DFT results

We ran HISS+SOC on the HgBa2PSb (1 0 0) surface (P21/m) (t_film = 7.6 Å) and found that its electron affinity χ is 2.31 eV.

When a neutral S-on-Se antisite (next to 2 Hf and 1 Zr) in a sheet of Hf2ZrS2Se4 (27-atom cell) is calculated with hybrid DFT (HSE06), the electron affinity χ is 4.86 eV.

We ran hybrid DFT (HSE06) on the LiSeAsS (0 1 0) surface (Cm) (t_film = 13.2 Å) and found that its electron affinity χ is 4.45 eV.

When the (010) surface of AgGaSTe (Cc) (4.2 Å film) is calculated with mBEEF, the electron affinity χ is 3.67 eV.

We ran DFT (PBEsol) on the AgMgRbTe2 (1 0 0) surface (I-4m2) (t_film = 6.7 Å) and found that its electron affinity χ is 3.05 eV.

When the BaRbBr3 (1 0 0) surface (Pmmn) (t_film = 9.8 Å) is calculated with PBEsol+D3(BJ), the electron affinity χ is 1.47 eV.

When the In2IrO6 (0 0 1) surface (P42/mnm) (t_film = 4.9 Å) is calculated with hybrid DFT (HSE06) (remark: doubtful), the electron affinity χ is 4.56 eV.

We ran EV93 on the CuLa3O6 (1 1 0) surface (P2/m) (t_film = 6.3 Å) and found that its electron affinity χ is 3.46 eV.

When the (10-10) surface of Ra2SrPo3 (P-3m1) (17.4 Å film) is calculated with DFT (PBEsol), the electron affinity χ is 3.51 eV.

When the SnIn2O5 (0 0 1) surface (Cmcm) (t_film = 5.2 Å) is calculated with hybrid DFT (HSE06), the electron affinity χ is 4.13 eV.

We ran DFT-LDA on a two-dimensional (2D) nanosheet of TiHfS2Se2 (Pm) (1 layer thick) (remark: doubtful) and found that its electron affinity χ is 5.70 eV.

We ran HSE06@PBE on the GeSiO4 (0 0 1) surface (P21/c) (t_film = 9.4 Å) and found that its electron affinity χ is 3.90 eV.

We ran DFT (r2SCAN) on the Tl2FrCl3 (1 0 0) surface (I4/mmm) (t_film = 9.4 Å) and found that its electron affinity χ is 1.64 eV.

When a two-dimensional (2D) nanosheet of Pt2SnS2Se4 (C2/m) (1 layer thick) is calculated with DFT (r2SCAN), the electron affinity χ is 4.49 eV.

We ran HSE06+D3(BJ) on a two-dimensional (2D) nanosheet of PtSn4S5Se5 (Cm) (1 layer thick) (remark: doubtful) and found that its electron affinity χ is 4.73 eV.

We ran hybrid DFT (HSE06) on the (110) surface of AgCl (P42/mnm) (17.5 Å film) (remark: doubtful: the cells may differ in a second way, such as a distortion that only some of them made, so their differences needn't come from the stated change) and found that its electron affinity χ is 4.46 eV. In experiments on AgCl (Fm-3m), the electron affinity is 3 eV.

We ran sX-LDA on the Pb4SSeTe2 (0 1 0) surface (Cm) (t_film = 11.0 Å) and found that its electron affinity χ is 4.19 eV.

We ran hybrid DFT (HSE06) on the Bi2ZnO6 (11-20) surface (P-31m) (t_film = 10.9 Å) and found that its electron affinity χ is 6.87 eV.

When the CuAsSe2 (1 0 0) surface (Pna21) (t_film = 7.6 Å) is calculated with EV93, the electron affinity χ is 4.11 eV.

We ran DFT (r2SCAN) on the Hf2N2Se (11-20) surface (P63/mmc) (t_film = 5.4 Å) and found that its electron affinity χ is 4.79 eV.

When the In2F3 (0 1 0) surface (C2/m) (t_film = 6.5 Å) is calculated with AM05, the electron affinity χ is 4.01 eV.

When a (110) surface slab of In2PSb (thickness of about 9 Å, with substitution of the outermost P by N) is calculated with DFT (PBEsol), the electron affinity χ is 4.23 eV.

When the IrRaNaH6 (1 1 0) surface (F-43m) (t_film = 11.2 Å) is calculated with DFT (PBEsol), the electron affinity χ is 1.47 eV.

When the vacancy-ordered double perovskite TiK2Cl6 (1 1 1) surface (t_film = 16.9 Å) is calculated with DFT (PBEsol), the electron affinity χ is 4.60 eV.

When a two-dimensional (2D) nanosheet of NbOBr2 (C2) (2 layers thick) is calculated with r2SCAN+D3(BJ)-ATM, the electron affinity χ is 4.82 eV.

When the (100) surface of CdHg4SSe4 (Imm2) (8.6 Å film) is calculated with DFT (r2SCAN), the electron affinity χ is 4.71 eV.

We ran DFT-LDA on the AlRbSbH (11-20) surface (R3m) (t_film = 8.7 Å) and found that its electron affinity χ is 2.74 eV.

When the BeLiAs (11-20) surface (P63mc) (t_film = 3.8 Å) is calculated with PBEsol+D3(BJ), the electron affinity χ is 2.41 eV.

We ran hybrid DFT (HSE06) on the (11-20) surface of Al5P2Sb3 (R3m) (4.2 Å film) and found that its electron affinity χ is 3.51 eV.

When the TaMg2N3 (1 0 0) surface (Cmc21) (t_film = 10.1 Å) is calculated with hybrid DFT (HSE06), the electron affinity χ is 1.63 eV.

When the Al2Ga2P3As (11-20) surface (P3m1) (t_film = 3.9 Å) is calculated with hybrid DFT (HSE06), the electron affinity χ is 3.52 eV.

We ran DFT (PBEsol) on the HgSe (0 0 1) surface (Pmmn) (t_film = 6.4 Å) and found that its electron affinity χ is 4.59 eV.